Simulation summary

SevenNet-l3i5 (machine-learned potential) run on SrCa2LaNi (#123) finished: VRH shear modulus G = 9.94 GPa, Young's modulus (Voigt–Reuss–Hill average) = 26.85 GPa, C11 = 40.26 GPa, C12 = 19.24 GPa, C13 = 22.88 GPa, C33 = 68.96 GPa
Stillinger-Weber (force field) run on Hg3Zn3S5Se (#156) finished: VRH shear modulus G = 28.16 GPa, Young's modulus (Voigt–Reuss–Hill average) = 75.73 GPa, C11 = 121.3 GPa, C12 = 61.63 GPa, C13 = 59.25 GPa, C33 = 127.8 GPa
MACE-MPA-0 (machine-learned potential) run on LuScTa2O8 (#5) finished: VRH shear modulus G = 63.43 GPa, Young's modulus (Voigt–Reuss–Hill average) = 168.3 GPa, isotropic Poisson ratio (VRH) = 0.327, isotropic aggregate VP = 5.410 km s⁻¹, polycrystalline transverse sound velocity = 2.746 km s⁻¹, θD from the mean sound velocity = 403.9 K
MACE-MPA-0 (machine-learned potential) run on LiCa2PO (#123) finished: VRH shear modulus G = 45.13 GPa, Young's modulus (Voigt–Reuss–Hill average) = 109.3 GPa, C11 = 124.9 GPa, C12 = 37.38 GPa, C13 = 30.41 GPa, C33 = 121.0 GPa
PET-OMAD-S (machine-learned potential) run on Ga3P3Te4Se2 (#2) finished: VRH shear modulus G = 26.21 GPa, Young's modulus (Voigt–Reuss–Hill average) = 68.05 GPa, isotropic Poisson ratio (VRH) = 0.298, isotropic aggregate VP = 3.888 km s⁻¹, polycrystalline transverse sound velocity = 2.085 km s⁻¹, θD from the mean sound velocity = 246.4 K
GFN1-xTB (tight binding) run on In6NP4As (#156) finished: VRH shear modulus G = 17.95 GPa, Young's modulus (Voigt–Reuss–Hill average) = 49.15 GPa, C11 = 97.00 GPa, C12 = 47.89 GPa, C13 = 42.60 GPa, C33 = 104.5 GPa
MACE-MPA-0 (machine-learned potential) run on CaCd4Zn2 (#139) finished: VRH shear modulus G = 7.32 GPa, Young's modulus (Voigt–Reuss–Hill average) = 20.70 GPa, C11 = 40.59 GPa, C12 = 39.12 GPa, C13 = 28.09 GPa, C33 = 103.3 GPa
MACE-MPA-0 (machine-learned potential) run on YCuAg (#12) finished: VRH shear modulus G = 24.34 GPa, Young's modulus (Voigt–Reuss–Hill average) = 65.92 GPa, isotropic Poisson ratio (VRH) = 0.354, isotropic aggregate VP = 3.891 km s⁻¹, polycrystalline transverse sound velocity = 1.849 km s⁻¹, θD from the mean sound velocity = 227.2 K